transition-state theory on rev-vdW-DF2//r2SCAN+rVV10 predicts that the reaction O-H* + Ta(NMe2)5 → O-Ta(NMe2)4* + HNMe2 (Ta(NMe2)5 = pentakis(dimethylamido)tantalum) at a full inhibitor layer of acetic acid (bound by AcOH + OH* → C2H3O2* + H2O; 0.7 per nm²) on methylated amorphous SiO2 (a model of SiOCH), with 2.8 Si-CH3 and 1.4 OH per nm² (1.45 nm² cell, gas at 10 Pa) (remark: not checked against measurements; one patch of a glass that a learned potential made; the slab may have a lower form; with estimated vibrations) has a log10 of the net rate per site in s⁻¹, ignoring competing reactions (150 °C) of -5.9, a log10 of the net rate per site in s⁻¹, ignoring competing reactions (250 °C) of -5.1 and a log10 of the net rate per site in s⁻¹, ignoring competing reactions (350 °C) of -4.6.